Simulation summary

[DFT-r2SCAN] orthorhombic Sn6Ca7 (space group Pnma): Bader partial charge averaged over Ca sites = 1.36 e, Bader partial charge averaged over Sn sites = -1.59 e
[DFT-r2SCAN] Ba2Pt4InSn3 (space group P-4m2): Bader partial charge averaged over Ba sites = 1.32 e, Bader partial charge averaged over Pt sites = -1.19 e, Bader partial charge averaged over In sites = 0.55 e, Bader partial charge averaged over Sn sites = 0.52 e
[DFT-r2SCAN] CuMn5S8 (space group F-43m): Bader partial charge averaged over Cu sites = 0.63 e, Bader partial charge averaged over Mn sites = 1.32 e, Bader partial charge averaged over S sites = -0.90 e
[DFT-r2SCAN] tetragonal CuPd4Sb2 (space group P4/mmm): Bader partial charge averaged over Pd sites = -0.31 e, Bader partial charge averaged over Cu sites = 0.26 e, Bader partial charge averaged over Sb sites = 0.50 e
[DFT-r2SCAN] cubic PtZnBa2O6 (space group Fm-3m): Bader partial charge averaged over Ba sites = 1.60 e, Bader partial charge averaged over Zn sites = 1.45 e, Bader partial charge averaged over Pt sites = 1.90 e, Bader partial charge averaged over O sites = -1.09 e
[DFT-r2SCAN] orthorhombic MoWSc (space group Imma): Bader partial charge averaged over Sc sites = 1.53 e, Bader partial charge averaged over W sites = -0.89 e, Bader partial charge averaged over Mo sites = -0.64 e
[DFT-r2SCAN] tetragonal TlLiF4 (space group I41/a): Bader partial charge averaged over Li sites = 0.92 e, Bader partial charge averaged over Tl sites = 2.00 e, Bader partial charge averaged over F sites = -0.73 e
[DFT-r2SCAN] Ru9Al3B8 (space group P-62m): Bader partial charge averaged over Ru sites = -0.48 e, Bader partial charge averaged over Al sites = 2.12 e, Bader partial charge averaged over B sites = -0.25 e